Simulation summary

Crystal	Space group	Case	Theory	EA [eV]
BLaS3(100) surface	P2_1/m	20.1 Å thick layer	GGA-PBEsol	4.2
ordered Ga0.4Al0.6P(100) surface	C2	17.3 Å thick layer	HSE	4.4
Cd2MgSSe2(010) surface	Cmc2_1	7.3 Å thick layer	PBEsol+D3	4.1
ordered Zr0.6Ti0.4S2	C2/m	2D slab, 2-layer	HSE06+D3(BJ)	5.4